DFT results

the aqueous cleavage of the Si-C bond of SiF3-CH2F (a cluster model of a low-k film, as made or after a plasma) by HF2⁻ (microsolvated by 3 extra waters, 1 mol/L etchant, associative route) was studied in LC-ωPBE-D3(BJ)/SMD//B3LYP-D4 (remark: this method missed its lab check), where its Gibbs energy of the first intermediate relative to the separated reactants (adduct, 25 °C) equals -22.4 kJ/mol, its Gibbs energy of the second transition state relative to the separated reactants (Si-F forms and H transfer, 25 °C) equals 6.5 kJ/mol, its Gibbs energy of the second intermediate relative to the separated reactants (adduct, 25 °C) equals -6.7 kJ/mol, its Gibbs energy of the third transition state relative to the separated reactants (Si-C breaks and 2 H transfers, 25 °C) equals 79.2 kJ/mol and its Gibbs energy of the product complex relative to the separated reactants (25 °C) equals -148.4 kJ/mol. the aqueous cleavage of the Si-H bond of Si(SiH3)2(OH)-H (a cluster model of silicon) by OH⁻ (3 further explicit waters, etchant at 1 mol/L, associative path) was studied in LC-ωPBE-D3(BJ)/SMD//B3LYP-D4 (remark: this method missed its lab check), where its Gibbs energy of the first intermediate relative to the separated reactants (adduct, 25 °C) equals 19.4 kJ/mol and its Gibbs energy of the second intermediate relative to the separated reactants (with the bond broken and a new group on the center, 25 °C) equals 35.6 kJ/mol. Within LC-ωPBE-D3(BJ)/SMD//B3LYP-D4, oxalic acid cleavage of the Hf-O bond in Hf(OH)3-OHf(OH)3, a cluster model of HfO2, in aqueous solution (3 additional explicit H₂O, etchant at 1 mol L⁻¹, path starting with binding of the new group at the metal center) (remark: this method missed its lab check; includes the metal's uptake of water; the metal may hold too few waters; forms with a further bridge, which can be much lower, were left out) is found to have a Gibbs energy of the first intermediate relative to the separated reactants (with the bond whole and a new group other than water on the metal, 25 °C) of -154.3 kJ/mol, a Gibbs energy of the second transition state relative to the separated reactants (Hf-O forms, 25 °C) of -128.6 kJ/mol, a Gibbs energy of the second intermediate relative to the separated reactants (with the bond whole and a new group other than water on the metal, 25 °C) of -182.2 kJ/mol, a Gibbs energy of the third transition state relative to the separated reactants (Hf-O breaks, 25 °C) of -128.2 kJ/mol and a Gibbs energy of the product complex relative to the separated reactants (25 °C) of -167.1 kJ/mol. the aqueous cleavage of the Si-Si bond of SiF3-Si(SiH3)2GeH3 (a cluster model of SiGe) by F⁻ (3 further explicit waters, etchant at 1 mol/L, associative path) was studied in r2SCAN-D4/SMD//B3LYP-D4 (remark: this method missed its lab check), where its Gibbs energy of the first intermediate relative to the separated reactants (adduct, 25 °C) equals -24.7 kJ/mol, its Gibbs energy of the second transition state relative to the separated reactants (Si-O forms, 25 °C) equals -4.2 kJ/mol, its Gibbs energy of the second intermediate relative to the separated reactants (adduct, 25 °C) equals -16.8 kJ/mol, its Gibbs energy of the third intermediate relative to the separated reactants (with the bond broken and a new group on the center, 25 °C) equals -7.9 kJ/mol and its Gibbs energy of the product complex relative to the separated reactants (25 °C) equals -115.0 kJ/mol. Within ωB97M-V/SMD//B3LYP-D4, Si–N bond cleavage in Si(NH2)3-N(CH3)SiH3 (a cluster model of SiCN) by HF together with H3O⁺ in aqueous solution (3 additional explicit water molecules, 1 M preassociated etchant, associative pathway) (remark: this method missed its lab check) is found to have a Gibbs energy of the first intermediate relative to the separated reactants (adduct, 25 °C) of -51.9 kJ/mol, a Gibbs energy of the second transition state relative to the separated reactants (2 H transfers, 25 °C) of -49.7 kJ/mol and a Gibbs energy of the third intermediate relative to the separated reactants (adduct, 25 °C) of -94.7 kJ/mol. the reaction of aqueous OH⁻ with Si(OSiH3)3-H (a cluster model of the native oxide on silicon) that breaks the Si-H bond (microsolvated by 3 extra waters, 1 mol/L etchant, associative route) was studied in LC-ωPBE-D3(BJ)/SMD//B3LYP-D4 (remark: this method missed its lab check), where its Gibbs energy of the first intermediate relative to the separated reactants (adduct, 25 °C) equals 12.7 kJ/mol and its Gibbs energy of the second intermediate relative to the separated reactants (with the bond broken and a new group on the center, 25 °C) equals 25.6 kJ/mol.